Computed values

## gas-phase reaction SeHCl → Se + HCl
transition-state theory on CCSD(T)//ωB97M-V results
remark: not checked against measurements; the products need a change of spin
log10 of the high-pressure-limit rate constant in s⁻¹ at 200 °C: -8.4
log10 of the high-pressure-limit rate constant in s⁻¹ at 300 °C: -4.6
log10 of the high-pressure-limit rate constant in s⁻¹ at 400 °C: -1.9

## the gas-phase reaction Ag(OtBu) → Ag(OH) + Me2C=CH2
transition-state theory on PBE0-D3(BJ)//ωB97M-V results
remark: not checked against measurements
log10 of the high-pressure-limit rate constant in s⁻¹ at 200 °C: -8.1
log10 of the high-pressure-limit rate constant in s⁻¹ at 300 °C: -4.3
log10 of the high-pressure-limit rate constant in s⁻¹ at 400 °C: -1.6

## the gas-phase reaction In(tBu)Cl2 → InHCl2 + Me2C=CH2
transition-state theory on ωB97M(2)//PBE0-D3(BJ) results
remark: not checked against measurements
log10 of the high-pressure-limit rate constant in s⁻¹ at 200 °C: -11.0
log10 of the high-pressure-limit rate constant in s⁻¹ at 300 °C: -6.9
log10 of the high-pressure-limit rate constant in s⁻¹ at 400 °C: -3.9

## gas-phase reaction Hf(NMe2)3(NEtMe) → Hf(NHMe)(NMe2)3 + C2H4
transition-state theory on ωB97M(2)//PBE0-D3(BJ) results
remark: not checked against measurements
log10 of the high-pressure-limit rate constant in s⁻¹ at 200 °C: -17.8
log10 of the high-pressure-limit rate constant in s⁻¹ at 300 °C: -12.4
log10 of the high-pressure-limit rate constant in s⁻¹ at 400 °C: -8.5

## gas-phase reaction P(iPr)3 → PH(iPr)2 + propene
transition-state theory on PBE0-D3(BJ) results
remark: not checked against measurements
log10 of the high-pressure-limit rate constant in s⁻¹ at 200 °C: -17.8
log10 of the high-pressure-limit rate constant in s⁻¹ at 300 °C: -12.3
log10 of the high-pressure-limit rate constant in s⁻¹ at 400 °C: -8.4

## gas-phase reaction GaH2(iPr) → GaH + C3H8
transition-state theory on ωB97M-V//PBE0-D3(BJ) results
remark: not checked against measurements
log10 of the high-pressure-limit rate constant in s⁻¹ at 200 °C: -12.9
log10 of the high-pressure-limit rate constant in s⁻¹ at 300 °C: -8.4
log10 of the high-pressure-limit rate constant in s⁻¹ at 400 °C: -5.2

## gas-phase reaction BMe2(OiPr) → BMe2(OH) + propene
transition-state theory on CCSD(T)//PBE0-D3(BJ) results
remark: not checked against measurements
log10 of the high-pressure-limit rate constant in s⁻¹ at 200 °C: -15.1
log10 of the high-pressure-limit rate constant in s⁻¹ at 300 °C: -10.1
log10 of the high-pressure-limit rate constant in s⁻¹ at 400 °C: -6.5

## gas-phase reaction In(OMe)3 → InH(OMe)2 + HCHO
transition-state theory on ωB97M-V//PBE0-D3(BJ) results
remark: not checked against measurements
log10 of the high-pressure-limit rate constant in s⁻¹ at 200 °C: -2.3
log10 of the high-pressure-limit rate constant in s⁻¹ at 300 °C: 0.4
log10 of the high-pressure-limit rate constant in s⁻¹ at 400 °C: 2.4

## gas-phase reaction Al(OMe)3 → AlH(OMe)2 + HCHO
transition-state theory on PBE0-D3(BJ) results
remark: not checked against measurements; the saddle lies below the separated products
log10 of the high-pressure-limit rate constant in s⁻¹ at 200 °C: -8.2
log10 of the high-pressure-limit rate constant in s⁻¹ at 300 °C: -4.4
log10 of the high-pressure-limit rate constant in s⁻¹ at 400 °C: -1.7

## the gas-phase reaction TaCl4(NEtMe) → TaCl4(NHMe) + C2H4
transition-state theory on PBE0-D3(BJ) results
remark: not checked against measurements
log10 of the high-pressure-limit rate constant in s⁻¹ at 200 °C: -15.9
log10 of the high-pressure-limit rate constant in s⁻¹ at 300 °C: -10.6
log10 of the high-pressure-limit rate constant in s⁻¹ at 400 °C: -7.0

## gas-phase reaction Sn(NHtBu)4 → Sn(NH2)(NHtBu)3 + Me2C=CH2
transition-state theory on PBE0-D3(BJ) results
remark: not checked against measurements
log10 of the high-pressure-limit rate constant in s⁻¹ at 200 °C: -15.7
log10 of the high-pressure-limit rate constant in s⁻¹ at 300 °C: -10.7
log10 of the high-pressure-limit rate constant in s⁻¹ at 400 °C: -7.2

## gas-phase reaction CrO2(OiPr)2 → CrO2(OH)(OiPr) + propene
transition-state theory on PBE0-D3(BJ) results
remark: not checked against measurements
log10 of the high-pressure-limit rate constant in s⁻¹ at 200 °C: -10.1
log10 of the high-pressure-limit rate constant in s⁻¹ at 300 °C: -5.9
log10 of the high-pressure-limit rate constant in s⁻¹ at 400 °C: -2.9

## gas-phase reaction SiH3(NEtMe) → SiH2 + HNEtMe
transition-state theory on r²SCAN-D4//PBE0-D3(BJ) results
remark: not checked against measurements; the saddle lies below the separated products
log10 of the high-pressure-limit rate constant in s⁻¹ at 200 °C: -15.2
log10 of the high-pressure-limit rate constant in s⁻¹ at 300 °C: -10.2
log10 of the high-pressure-limit rate constant in s⁻¹ at 400 °C: -6.7

## the gas-phase reaction AlCl2(O2CH) → AlHCl2 + CO2
transition-state theory on CCSD(T)//PBE0-D3(BJ) results
remark: not checked against measurements
log10 of the high-pressure-limit rate constant in s⁻¹ at 200 °C: -8.0
log10 of the high-pressure-limit rate constant in s⁻¹ at 300 °C: -4.2
log10 of the high-pressure-limit rate constant in s⁻¹ at 400 °C: -1.5

## the gas-phase reaction Mo(OMe)6 → MoH(OMe)5 + HCHO
transition-state theory on CCSD(T)//PBE0-D3(BJ) results
remark: not checked against measurements
log10 of the high-pressure-limit rate constant in s⁻¹ at 200 °C: -9.8
log10 of the high-pressure-limit rate constant in s⁻¹ at 300 °C: -5.8
log10 of the high-pressure-limit rate constant in s⁻¹ at 400 °C: -3.0

## gas-phase reaction BMe2(OMe) → BHMe2 + HCHO
transition-state theory on ωB97M-V//PBE0-D3(BJ) results
remark: not checked against measurements
log10 of the high-pressure-limit rate constant in s⁻¹ at 200 °C: -14.6
log10 of the high-pressure-limit rate constant in s⁻¹ at 300 °C: -9.7
log10 of the high-pressure-limit rate constant in s⁻¹ at 400 °C: -6.3

## gas-phase reaction TaF4(NMe2) → TaHF4 + MeN=CH2
transition-state theory on PBE0-D3(BJ) results
remark: not checked against measurements; the saddle lies below the separated products
log10 of the high-pressure-limit rate constant in s⁻¹ at 200 °C: -8.4
log10 of the high-pressure-limit rate constant in s⁻¹ at 300 °C: -4.7
log10 of the high-pressure-limit rate constant in s⁻¹ at 400 °C: -2.0

## gas-phase reaction GeCl3(StBu) → GeCl3(SH) + Me2C=CH2
transition-state theory on ωB97M-V//PBE0-D3(BJ) results
remark: not checked against measurements
log10 of the high-pressure-limit rate constant in s⁻¹ at 200 °C: -5.5
log10 of the high-pressure-limit rate constant in s⁻¹ at 300 °C: -2.0
log10 of the high-pressure-limit rate constant in s⁻¹ at 400 °C: 0.4

## gas-phase reaction B(nBu)Cl2 → BHCl2 + C4H8, C4H8: 1-butene
transition-state theory on PBE0-D3(BJ) results
remark: not checked against measurements
log10 of the high-pressure-limit rate constant in s⁻¹ at 200 °C: -4.0
log10 of the high-pressure-limit rate constant in s⁻¹ at 300 °C: -1.0
log10 of the high-pressure-limit rate constant in s⁻¹ at 400 °C: 1.1

## the gas-phase reaction ZnHI → Zn + HI
transition-state theory on ωB97M(2)//PBE0-D3(BJ) results
remark: not checked against measurements
log10 of the high-pressure-limit rate constant in s⁻¹ at 200 °C: -16.7
log10 of the high-pressure-limit rate constant in s⁻¹ at 300 °C: -11.3
log10 of the high-pressure-limit rate constant in s⁻¹ at 400 °C: -7.5

## gas-phase reaction SiMe3(OiPr) → SiHMe3 + Me2CO
transition-state theory on CCSD(T)//PBE0-D3(BJ) results
remark: not checked against measurements
log10 of the high-pressure-limit rate constant in s⁻¹ at 200 °C: -20.2
log10 of the high-pressure-limit rate constant in s⁻¹ at 300 °C: -14.4
log10 of the high-pressure-limit rate constant in s⁻¹ at 400 °C: -10.3

## gas-phase reaction Ti(nPr)Cl3 → TiHCl3 + propene
transition-state theory on CCSD(T)//PBE0-D3(BJ) results
remark: not checked against measurements; the saddle lies below the separated products
log10 of the high-pressure-limit rate constant in s⁻¹ at 200 °C: -1.2
log10 of the high-pressure-limit rate constant in s⁻¹ at 300 °C: 1.3
log10 of the high-pressure-limit rate constant in s⁻¹ at 400 °C: 3.1

## gas-phase reaction SiF3(OEt) → SiHF3 + MeCHO
transition-state theory on ωB97M(2)//PBE0-D3(BJ) results
remark: not checked against measurements
log10 of the high-pressure-limit rate constant in s⁻¹ at 200 °C: -21.5
log10 of the high-pressure-limit rate constant in s⁻¹ at 300 °C: -15.4
log10 of the high-pressure-limit rate constant in s⁻¹ at 400 °C: -11.1

## the gas-phase reaction WHBr3 → WBr2 + HBr
transition-state theory on PBE0-D3(BJ) results
remark: not checked against measurements; the products need a change of spin
log10 of the high-pressure-limit rate constant in s⁻¹ at 200 °C: -20.1
log10 of the high-pressure-limit rate constant in s⁻¹ at 300 °C: -14.0
log10 of the high-pressure-limit rate constant in s⁻¹ at 400 °C: -9.8